Computed values

At the PBEsol on rescaled r2SCAN geometries level, a free-standing 1.21 nm thick (110) film of Rh in Fm-3m (9 atomic layers, with 9.8 O atoms/nm² adsorbed in an ordered layer on the top face, 300 K, current along [001]) (remark: not checked against measurements; functionals differ widely on its moments) shows a ballistic conductance per unit width G/W of 19.3 G₀/nm, a ballistic conductance normalised to cross-sectional area of 1.24 ×10¹⁵ S/m², a (G_bal/A)/(G_bal/A)_bulk of 0.520, a σ/σ_bulk (same constant τ) of 0.240 and a ballistic conductance relative to the clean film along the same crystal direction of 0.769.
At the r²SCAN level, a free-standing 0.2 nm thick (110) film of NiAl in Pm-3m (1 atomic layer, 300 K, current along [1-10]) (remark: not checked against measurements) shows a ballistic conductance per width G/W at -0.2 eV relative to the Fermi level of 3.49 G₀/nm, a ballistic conductance per width G/W at -0.1 eV relative to the Fermi level of 4.14 G₀/nm, a ballistic conductance per width G/W at +0.1 eV relative to the Fermi level of 4.29 G₀/nm and a ballistic conductance per width G/W at +0.2 eV relative to the Fermi level of 4.43 G₀/nm.